Crystal & Symmetry & Case & Functional & Remark & Result \\
\hline
nickel monosilicide & Pnma & P randomly substituted for Si, 6% of Si sites, equivalent to 3.1 per 100 total lattice sites, no thermal vibrations, isotropic average & r²SCAN + Kubo-Greenwood on PBEsol geometries & not checked against measurements; the extrapolation to zero broadening is over 20% unsure & ρ$_{res}$ 7.1 uOhm cm; concentration-normalised residual resistivity of the defects 2.3 μΩ cm per % of sites \\
Cu2O(100) with 5.6 bridging OH per nm² (a model of copper's native oxide) & - & reaction [C2H5O]* + HfCl4 → Cl* + [C2H5O]HfCl3 at a full inhibitor layer of ethanol (bound by EtOH + OH* → C2H5O* + H2O; 5.6 per nm²), 1.43 nm² cell & r²SCAN+rVV10 & an unconfirmed saddle & QTAIM charge of the reacting Cu atom at the transition state 0.60 e; QTAIM charge of the reacting O atom at the transition state -1.14 e; QTAIM charge of the reacting Hf atom at the transition state 2.38 e; QTAIM charge of the reacting Cl atom at the transition state -0.62 e \\
single Al impurity in hydrogenated a-SiC with 42% H & - & charge state 0, averaged over the lowest-energy site in each cell & r2SCAN & not checked against measurements; the glass is a bond-switching model & solution energy referenced to bulk Al 1.30 eV; insertion energy relative to an isolated Al atom -2.29 eV \\
isolated neutral Ru–Pd diatomic system & - & lowest-energy state found, with respect to the isolated atoms & scalar-relativistic MP2 & not checked against measurements; less sure, as one determinant describes the pair poorly & potential energy of interaction with the atoms 1.5 Å apart 15.70 eV; potential energy of interaction with the atoms 1.8 Å apart 1.744 eV; potential energy of interaction with the atoms 2 Å apart -0.808 eV; potential energy of interaction with the atoms 2.2 Å apart -1.523 eV \\